Computed values

When the reaction AlH2(Me-amd)* → AlH(Me-amd)* + H* on Al/Cu-terminated θ-CuAl2(101) (Me-amd: N,N'-dimethylacetamidinate) is calculated with r²SCAN+rVV10//rev-vdW-DF2 (remark: this method puts whole depositions too far uphill), the ΔEr (each adsorbed species calculated separately) is -0.33 eV. We ran rev-vdW-DF2 on the Hf(NH₂)Cl*-to-Hf(HCl)(NH)* step over the Hf/N-terminated HfN(100) facet (remark: this method puts whole depositions too far uphill) and found that its ΔEr (each adsorbed species calculated separately) is 3.35 eV. When the reaction O-H* + O-GeF3* → (O)2GeF2* + HF (later ligand exchange; following O-H* + GeF4 → O-GeF3* + HF; the grafted Ge is bonded to one O and one OH of the surface) on amorphous SiO2 with 4.1 OH per nm² (1.45 nm² cell) is calculated with RPBE//r²SCAN+rVV10 (remark: not checked against measurements; one patch of a glass that a learned potential made), the E_rxn to fully separated products is 0.28 eV, the reaction energy ΔE before by-product desorption, products adsorbed is 0.36 eV and the E_des (product) is -0.08 eV. We ran rev-vdW-DF2 on the formation of SiH₃SiH₂SiH₂* and H* from Si₃H₈* on the Ni/Si-terminated NiSi(111) slab with CH₂CHCH₂ preadsorbed at a surface density of 1.7 nm⁻² (supercell area of 1.16 nm²) (remark: not checked against measurements) and found that its ΔEr (each adsorbed species calculated separately) is -1.23 eV. When the reaction SiH3Cl* → SiH2Cl* + H* on Si-terminated NbSi2(10-12) precovered with 6.5 Br per nm² (1.53 nm² cell) is calculated with optB88-vdW//rev-vdW-DF2 (remark: not checked against measurements; the surface itself rearranges), the ΔEr (each adsorbed species calculated separately) is 0.29 eV. When the reaction BH3(g) → BH2* + H* (dissociative adsorption; BH2 goes to the Ge atom and H to the Sn atom) at neighbouring atoms of two dimers in one row (bare Ge and bare Sn) on clean Ge(001)-2×1 (2.56 nm² cell) is calculated with rev-vdW-DF2//r²SCAN+rVV10 (remark: not checked against measurements), the reaction energy with the separated reactants as the zero of energy, to the product is -0.60 eV. When the reaction Si3H8* → SiH3SiH2* + SiH3* on Ru/Si-terminated CsCl-type RuSi(110) precovered with 6.2 CO per nm² (supercell area of 0.97 nm²) is calculated with r²SCAN+rVV10//rev-vdW-DF2 (remark: not checked against measurements; it may split as it lands), the ΔEr (each adsorbed species calculated separately) is -1.36 eV. We ran r²SCAN+rVV10//rev-vdW-DF2 on HCOOH* → HCO* + OH* on PF₃-precovered Rh(111) (3.0 PF₃/nm²) (supercell area of 1.01 nm²) (remark: not checked against measurements; the slab's lower magnetic state isn't used) and found that its ΔEr (each adsorbed species calculated separately) is -0.16 eV. We ran rev-vdW-DF2//r²SCAN+rVV10 on the etch step (*Ge)2GeI2 + I2(g) → (*Ge)GeI3 + *GeI (I2 breaking the Ge-Ge back bond; once the site has reacted with 1 HI) on Ge(111) with one H bonded to every outermost Ge atom (1.25 nm² supercell) (remark: not checked against measurements; a ligand bridges two atoms, which the equation doesn't show; other bonds change too) and found that its reaction energy with the separated reactants as the zero of energy is 0.03 eV. We ran HSE06-D3(BJ)//r²SCAN+rVV10 on the etch step (*N)2(*NH)Si(OH) + HF(g) + NH3(g) → (*N)(*NH)SiF(OH) + *NH + NH3(g) (HF breaking the Si-N back bond (to *N), with NH3 as the proton's relay) on β-Si₃N₄(0001) (OH: 6.0 nm⁻², NH: 6.0 nm⁻²) (cell area 1.50 nm²) (remark: not checked against measurements; the surface is metastable, as it has a lower form) and found that its ΔE_rxn with reactants and products at infinite separation is 0.06 eV, its ΔEr for the most favorable site identified (isolated reactants → isolated products) is -0.16 eV and its ΔE (separated reactants → adsorbed products) is -0.29 eV. We ran optB88-vdW//rev-vdW-DF2 on the surface reaction HN(CH₃)₂(ads) → N(CH₃)₂(ads) + H(ads) on ScSi(010) with mixed Sc/Si termination (c < a < b) (remark: not checked against measurements) and found that its ΔEr (each adsorbed species calculated separately) is -0.47 eV. We ran HSE06-D3(BJ)//r²SCAN+rVV10 on the etch step *NH + HI(g) → I (held as an anion, near the surface but with no covalent bond to it) + *NH-H (HI splitting its H-I bond) on AlN(101̄0) surface with one NH₂ on every surface Al atom and one H on every surface N atom (cell area 0.93 nm²) (remark: not checked against measurements; other bonds change too) and found that its product energy minus the sum of the isolated reactant energies is -1.89 eV. When the surface reaction NiCl₂(ads) + Al(ads) → AlCl(ads) + NiCl(ads) on Ni(111) is calculated with r²SCAN+rVV10//rev-vdW-DF2 (remark: this method puts whole depositions too far uphill), the ΔEr (each adsorbed species calculated separately) is -0.39 eV. We ran RPBE//r²SCAN+rVV10 on the etch step *TiCl2 + HF(g) → *TiCl2-F + H (on 1 O), where F is shared with Ti (HF splitting its H-F bond) on chlorine-covered rutile TiO₂(110) with 2.6 on-top and 2.6 bridge-site Cl atoms per nm² (site with one Ti having initial d(Ti–O) = 1.83, 1.84, 1.96, 2.01 Å and d(Ti–Cl) = 2.47, 2.50 Å, cell area 1.15 nm²) (remark: not checked against measurements; includes the strain of a crowded layer; other bonds change too; sensitive to the slab's thickness; the product isn't quite the equation's) and found that its reaction energy with the separated reactants as the zero of energy is -0.09 eV. When the ligand transfer F* + AlCl2(CH3) → Cl* + AlFCl(CH3), which hands Cl to a top Hf atom (originally bonded to 5 F and 3 O) on F-terminated m-HfO₂(1̄11) (18.3 F nm⁻²) (1.31 nm² supercell) is calculated with rev-vdW-DF2//r²SCAN+rVV10 (remark: not checked against measurements; other bonds change too; the starting site has a lower form; the surface is metastable, as it has a lower form), the ΔE (separated reactants → separated products) is 0.46 eV, the ΔE_rxn (separated reactants → adsorbed products, before desorption) is 0.35 eV and the reaction energy of the product desorption step is 0.11 eV. We ran HSE06-D3(BJ)//r²SCAN+rVV10 on the reaction Si2Cl6 → SiCl3* + SiCl3* (dissociative adsorption; SiCl3 = trichlorosilyl) on bare GaAs film surface, (110) orientation (1.35 nm² supercell) (remark: not checked against measurements) and found that its reaction energy with the separated reactants as the zero of energy, to the product is -1.85 eV. When the etch step (*Br)(*P)InBr2 → the surface without it + InBr3(g) (InBr3 leaving; once the site has reacted with 3 Br2) on bare InP(110) (1.47 nm² cell) is calculated with HSE06-D3(BJ)//r²SCAN+rVV10 (remark: not checked against measurements; it's only for a move to another site), the E_rxn to the adsorbed product state is -0.49 eV. We ran r²SCAN+rVV10 on the etch step (*P)2(*PBr)GaBr → the surface without it + GaBr(g) (GaBr leaving; once the site has reacted with 1 Br2) on bare GaP(110) (1.25 nm² cell) (remark: not checked against measurements) and found that its energy of reaction with the products at infinite separation is 3.17 eV and its reaction energy of the product desorption step is 1.34 eV. When the reaction Si-H + HCl → Si-Cl + H2 of one molecule with one Si-H bond in amorphous Si₅₂N₅₆H₁₆ (a model of Si-rich SiN:H at 13 at.% H concentration) (average of 3 typical bonds) is calculated with rev-vdW-DF2 on r²SCAN+rVV10 geometries (remark: the same calculation in r2SCAN+rVV10 missed its lab check on reaction energies; the glass is a bond-switching model; many such bonds gave no path), the energy of reaction (referenced to the free gas and pristine glass, with the byproduct desorbed to the gas phase, negative when favorable) is -0.46 eV. When the reaction cyclo[CCCHCHCH]* → CHCHCHCC* on Al/Cu-terminated η2-CuAl(001) (axes b < c < a) is calculated with optB88-vdW//rev-vdW-DF2 (remark: not checked against measurements; the surface itself rearranges), the ΔEr (each adsorbed species calculated separately) is 1.12 eV. When the reaction SiH3* → SiH2* + H* (decomposition of an adsorbed fragment; the group's H moves to a surface C atom that is two bonds from its site) at two neighbouring top atoms (C-SiH3 and bare C) on otherwise H-terminated (111) face of diamond (cell area 0.88 nm²) is calculated with rev-vdW-DF2//r²SCAN+rVV10 (remark: not checked against measurements), the ΔE is -0.47 eV. When the reaction RuH(PF3)3* → Ru(PF3)3* + H* on Al/Ru-terminated RuAl(110) is calculated with rev-vdW-DF2 (remark: this method puts whole depositions too far uphill), the ΔEr (each adsorbed species calculated separately) is -0.22 eV. When the reaction Hf-O + HCl → Hf-Cl + H-O of one molecule with one Hf-O bond in amorphous Hf2Si2O5N2 (at one 2.04 Å bond picked for a low transition state, with the attacked Hf bonded to 2 N and 3 O, and the leaving O to 3 Hf at angles of 100° and 143° to the bond) is calculated with PBE0-D3(BJ) on r²SCAN+rVV10 geometries (remark: the same calculation in r2SCAN+rVV10 missed its lab check on reaction energies; a learned potential made the glass; the search is unsure in glasses with a metal; the molecule splits at another bond first; the attacked bond doesn't fully break), the net reaction energy E_rxn (reference: molecule in vacuum and empty glass matrix, negative values favorable) is -1.10 eV. We ran r²SCAN+rVV10 on the reaction Si-O + NH3 → Si-NH2 + H-O of one molecule with one Si-O bond in a-ZrSiO₄ (average of 3 typical bonds) (remark: this method missed its lab check on reaction energies; a learned potential made the glass; the search is unsure in glasses with a metal) and found that its net reaction energy E_rxn (reference: molecule in vacuum and empty glass matrix, negative values favorable) is 0.97 eV.